{"formula": "Pt5Re3", "sg": "Cmmm", "xc": "SevenNet-0 (machine-learned potential)", "Debye temperature derived from elastic moduli [K]": 196.5}
{"formula": "BaSrCa2Sb2O", "sg": "I4mm", "xc": "SevenNet-l3i5 (machine-learned potential)", "remark": "without LO-TO splitting", "highest phonon wavenumber at q = 0 (without LO–TO splitting) [cm^-1]": 265}
{"formula": "Cr2FeS4", "sg": "Fd-3m", "case": "uniaxially strained by +1% along [001]", "xc": "PET-OMat-S (machine-learned potential)", "E_strained − E_unstrained [meV/atom]": 0.446, "uniaxial tensile stress (negative in compression) [GPa]": 0.818}
{"formula": "V3Ta5N6", "sg": "C2/m", "xc": "BEEF-vdW", "ΔH_f [eV/atom]": -0.9}
{"formula": "MoH3F3", "sg": "R3m", "xc": "DFT (LDA)", "average electron effective mass [m_0]": 2.53}
{"formula": "SnS", "sg": "P21/m", "case": "-1% (001) biaxial strain", "experiment": "unstrained SnS (orthorhombic, Pnma): band gap = 1.11 eV (single crystal, 77 K, indirect, optical absorption)", "xc": "DFT-PBEsol", "remark": "doubtful: the gap is so narrow that the bands may be crossed or inverted", "theoretical energy band gap [eV]": 0.0}
{"formula": "Mn3Co4Al", "sg": "Cmcm", "xc": "PET-OMat-S (machine-learned potential)", "cell volume per atom [A^3/atom]": 11}
{"formula": "EuGaPb", "sg": "P63/mmc", "xc": "DFT-PBEsol", "degree of spin polarisation around E_F [%]": 91.72, "max. atomic spin moment m_s [μB]": 6.622}
{"formula": "SnS2", "sg": "P21/c", "experiment": "SnS2 (hexagonal, P-3m1): band gap = 2.3 eV", "xc": "HSE06+D3", "theoretical energy band gap [eV]": 3.1}
{"formula": "Ca3PSb", "sg": "Pmmn", "case": "in the Sr3PSb lattice", "xc": "DD-r2SCANH", "theoretical energy band gap [eV]": 1.6}
{"formula": "ordered InAlSb0.5P2.5", "sg": "I-4m2", "xc": "r2SCAN+SOC", "ΔH_f [eV/atom]": -0.3}
{"formula": "ordered GaTe0.25Se0.75", "sg": "P63mc", "case": "uniaxially strained by +0.5% along [1-100]", "xc": "HSE06@PBE", "theoretical smallest valence-to-conduction band gap at the same k-point [eV]": 1.039}
{"formula": "TlSbF6", "sg": "R-3m", "case": "initial symmetry R-3m", "xc": "PET-MAD-S 1.6 (machine-learned potential)", "c44 [GPa]": 5.20, "isotropic Poisson ratio (VRH)": 0.302, "polycrystalline P-wave velocity [km/s]": 2.432, "aggregate shear-wave velocity V_S [km/s]": 1.295, "Debye temperature derived from elastic moduli [K]": 168.1}
{"formula": "VTlAgF6", "sg": "F-43m", "case": "-4.5% (111) biaxial strain", "xc": "PET-OMat-S (machine-learned potential)", "cell volume per atom [A^3/atom]": 18}
{"formula": "Mn3FeCo4", "sg": "I4/mmm", "xc": "DFT-PBEsol", "remark": "doubtful", "magnetization M [μ_B/atom]": 0.0}
{"formula": "Sn4PbGe3Se2Te6", "sg": "Pm", "xc": "DFT-PBEsol", "cell volume per atom [A^3/atom]": 28}